Simulation summary

Compound & Space group & Case & Method & Remark & Result \\
\hline
bixbyite diindium trioxide & - & V_In defect, charge 0, spin 1/2, on the In site with 6 O at a mean 2.19 Å, about C2 symmetry, nucleus: O with 1 O at 1.31 Å and 1 In at 2.47 Å, with the most spin, mean of 2 alike & DD-PBE0 on HSE06 geometries & - & a_iso(¹⁷O) -46.5 MHz; ¹⁷O anisotropic hfi parameter (A∥ − a)/2 -83.8 MHz; spin-up minus spin-down electron count in the atom's Voronoi cell 0.479 electrons \\
isolated neutral B–La atom pair & - & zero of energy at infinitely separated atoms, lowest electronic state obtained & scalar-relativistic MP2 & not checked against measurements & two-body interaction energy at 1.1 Å separation 34.85 eV; two-body interaction energy at 1.2 Å separation 21.26 eV; two-body interaction energy at 1.3 Å separation 12.64 eV; two-body interaction energy at 1.4 Å separation 7.190 eV; two-body interaction energy at 1.5 Å separation 3.618 eV; two-body interaction energy at 1.6 Å separation 1.177 eV \\
gaseous ReBr2 & - & name: rhenium dibromide & ωB97M-V//ωB97X-D3(BJ) & - & cation relaxation energy (E_relaxed − E_neutral geometry) -0.53 eV; energy of the optimised anion relative to the vertically formed anion -0.02 eV \\
H₂PO₄⁻-induced splitting of Si(OH)₃-OSi(OH)₃ (SiO₂ model cluster) at its Si–O bond under aqueous conditions & - & 3 added explicit waters, c(etchant) = 1 mol/L, along the associative path & r2SCAN-D4/SMD//B3LYP-D4 & this method missed its lab check; the change with temperature is unreliable & common logarithm of the transition-state theory (TST) rate per bond per second in 1 molar etchant at 80 °C 3.1; common logarithm of the transition-state theory (TST) rate per bond per second in 1 molar etchant at 160 °C 3.9 \\
Ir(111) with 1.0×10¹⁴ F/cm² on its terrace & - & etch step *IrF + *F → IrF2(g) (the Ir is an adatom, and takes F from the terrace), 1.02 nm² supercell & r2SCAN+rVV10 & not checked against measurements; a structure isn't fully relaxed & activation energy 0.54 eV; reverse barrier height referenced to the adsorbed products 0.17 eV \\
gas-phase dissociative ionization e⁻ + Ta(NtBu)(NEtMe) → Ta(NEtMe) + NtBu⁺ (rearranged) + 2 e⁻ & - & - & ωB97M-V//ωB97X-D3(BJ) & not checked against measurements & thermochemical threshold at 0 K 11.81 eV \\
a 2-atom W cluster on Si(111), with one CH3 on each top Si atom & - & lowest form found, unreacted with the surface & rev-vdW-DF2 & the same calculation in r2SCAN+rVV10 missed its lab check & ΔE per atom relative to bulk metal 5.89 eV; binding energy per atom relative to free atoms (positive = bound) 2.84 eV \\
CH₂CCH₂/Mo(321) & - & - & RPBE//rev-vdW-DF2 & the same calculation in rev-vdW-DF2 missed its lab check & E_ads (negative if bound) -1.86 eV; formation energy referenced to gas-phase CH₄ and H₂ 2.98 eV \\
amorphous In-Ga-Zn oxide (In:Ga:Zn = 2:1:1) & - & In atom (with a share of the trapped electrons; neighbours O at 2.04, 2.08, 2.20 and 2.22 Å; nearest metal Zn at 2.64 Å; 2.11 Å from the defect) at an O vacancy (charge 0; the missing O was bonded to 3 In and 1 Zn; nearest metals Zn at 1.7 Å, In at 2.1 Å, In at 2.1 Å, In at 2.6 Å and In at 3.5 Å) & HSE06 on r2SCAN geometries & such values missed their lab check, which had only other elements; a learned potential made the glass & ¹¹⁵In C_Q 217 MHz; asymmetry η_Q of the quadrupole coupling tensor 0.19 \\
Ru(0001) slab with an ordered (2×2) overlayer of O adatoms in threefold hcp positions (¼ monolayer) & - & Cl atom (bonded to Ti, and to Ru of the surface; one of 2 alike) of intact adsorbed TiCl4, adsorption density 0.99 nm⁻² & r2SCAN ΔSCF on r2SCAN+rVV10 geometries & not checked against measurements; partly dissociated, with a bond stretched by over 18%; at best metastable, as a reacted form is lower; a bond of the surface opens & Cl 2p3/2 CLS vs. Ti-bonded Cl in gas-phase TiCl₄ (WF of the adsorbate-free surface added) -2.60 eV; ΔBE_initial(Cl 2p3/2) vs. Cl bonded to Ti in TiCl₄(g), with Φ of the adsorbate-free surface added -0.14 eV; Cl 2p3/2 BE shift due to final-state effects, referenced to Cl bound to Ti in TiCl₄ vapor (WF of the adsorbate-free surface added to the BE) -2.46 eV \\
VO₂(H₂O)₄+ + C₂H₅NO₂ = VO(C₂H₅NO₂)(OH)₂(H₂O)₂+ + H₂O (aqueous) & - & ligand, in any protonation state: glycinate & ωB97M-V/SMD//B3LYP-D4 with 12 explicit outer waters plus a DLPNO-CCSD(T) correction found without them & not checked against measurements, and ωB97M-V/SMD's mean absolute error on binding constants is 1.8 log units & base-10 logarithm of the equilibrium constant at 25 °C -4.5 \\
GaN(0001), with three Cl for every four top Ga atoms & - & etch step *GaCl + *N + HF(g) + HF(g) → *GaCl-F + *N-H + HF(g) (HF splitting its H-F bond over GaCl and N, with a second HF as the proton's relay), initial N site coordination: 4 Ga at 1.93/1.94/1.95/1.98 Å, A_cell = 1.05 nm² & r2SCAN+rVV10 & not checked against measurements; a better way to the gas may need less; other bonds change too; the polar slab has an unscreened field; the product isn't quite the equation's & product desorption energy 0.21 eV \\
rock-salt magnesium monoxide & - & Na_Mg-N_O complex, charge +3, C1 symmetry, atom: the defect's N, with 2 O, 3 Mg and 1 Na as neighbours & DFT (r2SCAN) & - & Einstein wavenumber ν̃_E in the stiffest direction with the remaining atoms held fixed 784 cm-1; Einstein wavenumber along the intermediate principal axis (all other atoms fixed) 644 cm-1; single-atom vibrational frequency in the softest direction with all other atoms frozen 573 cm-1 \\
tetragonal dimolybdenum nitride & I4₁/amd & free-standing [100] nanowire (d = 0.8 nm), Mo₁₂N₆ per period, 18 atoms in total & PBEsol + non-self-consistent spin-orbit coupling on rescaled r2SCAN geometries & partly reconstructed from the ideal cut & N(E_F) 0.497 states/(eV atom) \\
the aqueous reaction CH3COOH + SiF(OH)2(OSiH3) → SiF(OH)2(OC(O)(CH3)) + SiH3(OH) & - & undissociated molecules at 1 mol/L in pure water, no explicit solvent & ωB97M-V/C-PCM//B3LYP-D4 & checked against only a few measurements & Gibbs free energy of reaction at 25 °C 32.2 kJ mol⁻¹ \\
unsupported 8-cation-layer Hf₀.₅Zr₀.₅O₂ (112) slab cleaved from the tetragonal P42/nmc phase & - & Miller indices referred to a 3.6 × 3.6 × 5.2 Å cell, alternating Hf and Zr planes, 1×2 supercell, clean surfaces & r2SCAN+rVV10 & this method missed its lab check; the film left that phase as it relaxed, and what it became depends on the search & cation interlayer relaxation Δd_1,2 vs. bulk (counted from the surface inward, top and bottom averaged) -28.1 %; cation interlayer relaxation Δd_2,3 vs. bulk (counted from the surface inward, top and bottom averaged) 22.9 %; cation interlayer relaxation Δd_3,4 vs. bulk (counted from the surface inward, top and bottom averaged) -17.6 %; cation interlayer relaxation Δd_4,5 vs. bulk (counted from the surface inward, top and bottom averaged) 17.6 % \\
Mg/O co-substituted wurtzite Al₀.₇₅Sc₀.₂₅N (2.08% of cation sites Mg, 2.08% of anion sites O) & - & cell relaxed to zero stress, single Al₃₅Sc₁₂MgN₄₇O SQS, all units switched together via the layered hexagonal phase & DFT (r2SCAN) & not checked against measurements & energy barrier for polarization reversal 129.2 meV per formula unit; energy of the switched state relative to the initial state, with the dopant sites unchanged 11.0 meV per formula unit \\
amorphous InGaZnO₄ generated with a cooling rate of 3 K/ps & - & O atom (neighbours Zn at 1.97 Å (which has 4 O), In at 2.07 Å (5 O), In at 2.09 Å (5 O); 2.4 Å from the defect) at an O vacancy (charge +1; the missing O was bonded to 2 In, 1 Ga and 1 Zn; nearest metals Ga at 1.5 Å, Zn at 2.0 Å, In at 2.1 Å, In at 2.6 Å and Zn at 3.3 Å) & LAK on r2SCAN geometries & a learned potential made the glass; this form is never the stable one in HSE06 & atomic s spin population ρ_s in the PAW sphere 0.004 electrons; p-orbital spin population in the atom's PAW sphere 0.035 electrons \\
the reaction SiBr2Cl2* → SiBrCl2* + Br* on Si-terminated hexagonal MoSi2(10-11) & - & - & RPBE//rev-vdW-DF2 & the surface itself rearranges; the reactant is unbound in this method, so this means little & forward barrier E_a,fwd, referenced to the adsorbed reactant 0.95 eV \\
hexagonal ScZn₂ & P6₃/mmc & relaxed using the r2SCAN functional & LAK & - & a-axis ρ₀λ figure of merit in the constant-mean-free-path approximation 14.4 ×10⁻¹⁶ Ω m²; c-axis ρ₀λ figure of merit in the constant-mean-free-path approximation 18.7 ×10⁻¹⁶ Ω m²; product of bulk resistivity and electron mean free path ρ_0λ (constant λ, conductivity averaged over directions) 15.6 ×10⁻¹⁶ Ω m² \\
coincidence interface of tetragonal MoSi2(110) with N-terminated wurtzite AlN(000-1) & - & surface cell ratio 4:9, misorientation 0.1°, ε1 = -2.8% and ε2 = -3.1% in AlN & r2SCAN+rVV10 & the same calculation in r2SCAN missed its lab check; an idealized interface; a lower structure may exist & work of adhesion, W_ad 4.41 J m⁻²; work of separation, with each side retaining its own interfacial atoms 5.44 J m⁻² \\
hexagonal hafnium metal & P6₃/mmc & Ruᵢ migration & DFT (r2SCAN) & - & magnetic moment of the ruthenium atom in the minimum-energy configuration 0.0 μB; relaxation volume in the lowest-energy state 19.8 Å3; shortest Ru–Hf interatomic distance in the most stable configuration 2.33 Å \\
oxygen vacancy with incorporated nitrogen near the interface between amorphous SiO₂ and the amorphous InGaZnO₄ beneath it & - & distance from interface 2 into the amorphous InGaZnO₄: 1.2 Å & hybrid DFT (HSE06) & one site in one model; shallow levels aren't counted; includes a wider rearrangement of the stack; a charge that is stable in HSE06 wasn't tried in r2SCAN & energetically favored charge state with the Fermi level at the top of the valence band of amorphous InGaZnO₄ 2 e; q at E_F = E_CBM of amorphous InGaZnO₄ -1 e \\
a-In-Ga-O (cation ratio In:Ga = 1:2) & - & In atom (with a share of the trapped electrons; neighbours O at 2.06, 2.18, 2.21 and 2.35 Å; nearest metal In at 2.77 Å; 3.78 Å from the defect) at interstitial H (charge -1; as a hydroxyl; nearest metals Ga at 2.3 Å, Ga at 2.5 Å, In at 2.7 Å, Ga at 2.9 Å and In at 3.1 Å) & LAK on r2SCAN geometries & such values missed their lab check, which had only other elements; a learned potential made the glass; metals trap two of the electrons, and in HSE06 such forms are almost never as stable as charge +1 & ¹¹⁵In C_Q 316 MHz; asymmetry η_Q of the quadrupole coupling tensor 0.89 \\
Au & Fm-3m & free-standing 1.75 nm thick (110) film, 12 atomic layers, 300 K, current along [1-10] & PBEsol on rescaled r2SCAN geometries & not checked against measurements & ballistic conductance per unit width 21.5 G₀/nm; area-specific ballistic conductance G_bal/A 0.963 ×10¹⁵ S/m²; area-normalized ballistic conductance relative to bulk 1.05; conductivity ratio σ/σ_bulk assuming equal, constant relaxation times 0.979 \\
amorphous SiO2 with 4.1 OH per nm² & - & reaction O-H* + MoOCl4 → O-MoOCl3* + HCl at a full inhibitor layer of trimethoxy(propyl)silane (bound by Si(nPr)(OMe)3 + H* → SiC5H13O2* + CH4O; 2.8 per nm²), 1.45 nm² cell, gas at 10 Pa & transition-state theory on r2SCAN+rVV10 & not checked against measurements; one patch of a glass that a learned potential made; the slab has a lower form; with estimated vibrations & log10(A / s⁻¹) for the reaction from the adsorbed state at 400 °C 11.7; log10 of the rate constant from the adsorbed state in s⁻¹ at 400 °C -9.4 \\
a-In-Ga-O (cation ratio In:Ga = 1:5) & - & Ga atom (neighbours O at 1.84, 1.87, 1.89, 1.94 and 2.10 Å; nearest metal Ga at 2.84 Å), undefected host, quenched structure no. 1 & LAK ΔSCF on r2SCAN geometries & not checked against measurements; a learned potential made the glass & ΔE_B(Ga 2p) with respect to the pristine-film Ga average -0.52 eV \\
hydroxylated monoclinic HfO₂(-111) surface with terminal and bridging OH densities of 2.3 and 2.3 nm⁻², respectively & - & reaction O-H* + MoF6 → O-MoF5* + HF (first ligand exchange), 1.31 nm² supercell & ωB97M-V//r2SCAN+rVV10 & not checked against measurements; includes a rearrangement after desorption; other bonds change too & desorption energy of the gaseous product -0.41 eV \\
clean Mo(110) compared with amorphous SiO₂ with an OH density of 4.1 nm⁻² & - & initial uptake of MoCl5 after the inhibitor 1-octanethiol (100 Pa; a layer with a one-molecule gap in each cell wherever it stays), precursor supplied at 10 Pa & transition-state theory on r2SCAN+rVV10 (no better than guessing on published processes) & this method missed its lab check on sticking probabilities; first steps on ideal surfaces, not a film's selectivity; one patch of a glass that a learned potential made; the slab has a lower form; this approach missed its lab check on selectivity; uptake on Mo(110) is rough; uptake on SiO2 may be too low & base-10 logarithm of the uptake rate on Mo(110) relative to SiO₂ at 400 °C -0.3; base-10 logarithm of the uptake rate on Mo(110) relative to SiO₂ at 550 °C -0.3 \\
Ga-substituted polar orthorhombic Hf₀.₅Zr₀.₅O₂ with Ga on 6.25% of cation sites and 1.56% of the O sites vacant to compensate it & - & (111) film with ε_xx = ε_yy = 0% in the film plane, one Hf₁₅Zr₁₅Ga₂O₆₃ SQS supercell, all polar units switched together via the tetragonal phase & HSE06 on r2SCAN+rVV10 geometries & the tetragonal structure is distorted & calculated energy gap (at the transition state) 5.17 eV \\
Si₀.₅Ge₀.₅(100)-(2×1) slab with every dimer atom bonded to a single Cl & - & etch step (*Si)GeCl3 → *SiCl + GeCl2(g) (GeCl2 leaving; once the site has reacted with 2 Cl2), starting geometry around one Ge atom: Ge-Cl bonds of 2.17, 2.17 and 2.17 Å, Ge-Si bond of 2.52 Å, in a cell of 1.22 nm² & HSE06-D3(BJ)//r2SCAN+rVV10 with a ωB97M-V cluster correction & not checked against measurements; includes the strain of a crowded layer; one random arrangement of the alloy & energy of reaction to the adsorbed products, desorption energy not included -0.76 eV \\
L12-ordered CuAu₃ & - & - & DFT (r2SCAN) & not checked against measurements & Fermi surface area (both spin channels included) 29.8 Å⁻²; mean Fermi velocity v_F 11.7 ×10⁵ m/s; N(E_F) 0.282 states/(eV atom) \\